- monoclinic (P21/c) HfO2 with Ba on 6.25% of the cation sites and compensating vacancies on 3.12% of the O sites, clamped to the polar phase's (001) plane at +2% biaxial strain, in its own lowest orientation, one quasi-random Hf30Ba2O62 cell: r2SCAN (remark: not checked against measurements; the monoclinic phase is strongly distorted) energy relative to the polar o-phase (Pca2_1) film -44.6 meV per formula unit
- solid C16H48SeSi8 (SMILES C[Si](C)(C)[Si]1([Si](C)(C)C)[Se][Si]([Si](C)(C)C)([Si](C)(C)C)[Si](C)(C)[Si]1(C)C), molecular crystal, space group P2/c, 2 formula units per primitive cell: rev-vdW-DF2 average length of the Se–Si bonds 2.361 angstrom, average length of the Si–C bonds 1.891 angstrom, mean Si-Si bond length 2.359 Å, nearest C–H distance between neighboring molecules 2.86 angstrom, closest intermolecular H···H contact 2.32 angstrom, closest intermolecular C···C contact 3.69 angstrom
- amorphous gallium zinc oxide with an atomic Ga:Zn ratio of 2:1, Ga atom (with a share of the trapped electrons; neighbours O at 1.89, 1.90 and 1.99 Å; nearest metal Zn at 2.43 Å; 3.12 Å from the defect) at interstitial H (charge -1; as a hydroxyl; nearest metals Ga at 2.4 Å, Zn at 2.7 Å, Ga at 2.8 Å, Ga at 3.0 Å and Ga at 3.0 Å): r2SCAN (remark: such values missed their lab check; a learned potential made the glass; metals trap two of the electrons) NQCC C_Q for Ga-71 -22.3 MHz, electric-field-gradient (EFG) asymmetry η 0.60
- cubic Y2O3, point defect Ti_Y, on the Y site with 6 O neighbours at a mean 2.28 Å, net spin 0 μB at charge +1 and 1 μB at charge 0: HSE06 (remark: the host also self-traps holes; such barriers missed their lab check, and real ones can be far lower) classical barrier for hole capture at charge state 0 (configuration-coordinate diagram) 1.24 eV, E_b (Marcus), hole capture, q = 0 1.14 eV
- alpha-Al2O3 (space group R-3c), C on Al's site next to Ge on Al's site, charge +1, spin 1/2, about C3 symmetry, nucleus: Al with 6 O at 1.88 to 1.96 Å, 2.75 Å from the atom with the most spin: PBEsol on HSE06 geometries ²⁷Al C_Q 1.63 MHz, local spin population from Voronoi analysis 0.013 electrons
- amorphous HfO2 with a surface fluorine density of 6.7 nm⁻², Si atom (in Cl3Si; bonded to 3 Cl, and to O of the surface) of reacted SiCl4 (split into Cl3Si (on O) and Cl (on Hf)), coverage 0.84 per nm²: r2SCAN on r2SCAN+rVV10 geometries (remark: one small patch, and a learned potential made the glass; the surface is metastable, as it has a lower form; other products may be lower) ground-state Bader charge of Si 2.99 e, Bader charge of Si with the core hole (hole charge included) 2.64 e, Bader electron gain ΔN of the adsorbate in response to core ionization (overestimates the transferred charge) 0.28
- MgO, point defect Cr_Mg, net spin 3 μB at charge +1 and 4 μB at charge 0: HSE06 (remark: such energies were too low in their lab check) vertical emission energy for radiative electron capture at charge state +1 0.33 eV, E_opt (vertical), electron photoionization to the conduction band from charge 0 3.71 eV, vertical PL energy, valence band hole captured by the defect at q = 0 2.83 eV, vertical optical ionization energy, hole to the valence band, initial charge state +1 6.21 eV
- [Sn(NO3)(OH)(H2O)] dissolved in water, roughly pyramidal, with the ion at the apex, singlet, ligand bound by 2 O; ligand, in any protonation state: nitrate: ωB97M-V/SMD//B3LYP-D4 with 12 explicit outer waters (remark: a species may have a lower form) total IAO charge on the outer water molecules 0.05 e
- Ru_2 on Si(111) terminated with 1 ML CH3, counted as one CH3 per top Si atom, unreacted with the surface: PBEsol (remark: the same calculation in r2SCAN+rVV10 missed its lab check; an atom lies within the surface; may include a change of the surface itself; the lowest form lies wholly beneath the top layer; the two forms lie at unlike depths, so it's no preference of shape; the flat form isn't level) heaped or upright minus flat-lying energy difference 8.57 eV
- diffusion of the pair of substitutional Ti and a vacancy on Ni sites along the Σ3 (112)[1-10] symmetric tilt grain boundary in CsCl-type NiAl: RPBE (remark: not checked against measurements; may depend on the cell's width) segregation energy of the defect from the NiAl lattice interior (negative = trapped at the boundary) -0.63 eV
- AlN, Zn_Al-Zn_Al, charge +1, spin 3/2, about Cs symmetry, nucleus: Al with 4 N at 1.87 to 1.91 Å, 1.91 Å from the atom with the most spin, mean of 2 alike, the lower in isotropic coupling's size of 2 such: HSE06 (remark: the isotropic part lacks core polarization) isotropic ²⁷Al HFCC -7.63 MHz, b(²⁷Al) = (A_∥ − A_iso)/2 0.35 MHz
- gas-phase dissociative ionization e⁻ + HfF(NMe2) → HfF + NMe2⁺ (rearranged) + 2 e⁻: B2GP-PLYP-D3(BJ)//ωB97X-D3(BJ) (remark: not checked against measurements) thermochemical reaction threshold ΔE(0 K) 9.76 eV
- amorphous Ga2O3, Ga atom (bonded to 4 O; 3.71 Å from the defect) at interstitial H (charge +1; as a hydroxyl; nearest metals Ga at 2.4 Å, Ga at 2.4 Å, Ga at 2.6 Å, Ga at 2.7 Å and Ga at 3.4 Å): r2SCAN (remark: not checked against measurements; a learned potential made the glass; without the cell's charged background, about 0.2 eV higher per unit of positive charge; with the core hole its sign may differ) ΔE_B(Ga 1s, initial state) with respect to the pristine-film Ga average 0.27 eV, Ga 1s binding energy shift without final-state effects, relative to the same atom in the absence of the defect 0.01 eV
- GaAs, Ga_As-Te_As, in its lowest form at each charge: HSE06 (0/-) acceptor level above the valence band 0.54 eV, d(E_T − E_V)/dp, 0/-1 level 3 meV/GPa, rate of change with pressure of E_C − E_T for the (0/-1) level 114 meV/GPa
- monoclinic ZrO2 (space group P2_1/c, #14), Al_Zr-Ga_Zr, in its lowest form at each charge: DD-r2SCAN (remark: its two charges lie on unlike sites or axes; not checked against measurements) (0/2-) transition level above the valence band 1.96 eV, d(E_T − E_V)/dp, 0/-2 level 6 meV/GPa, rate of change with pressure of E_C − E_T for the (0/-2) level -4 meV/GPa
- 3C-SiC (space group F-43m, #216), point defect Zn_Si, 3C polytype, charge +1, spin 3/2, about Td symmetry, nucleus: Si with 4 C at 1.88 to 1.89 Å, 3.46 Å from the atom with the most spin, mean of 12 alike: DD-PBE0 on HSE06 geometries local spin population from Voronoi analysis -0.001 electrons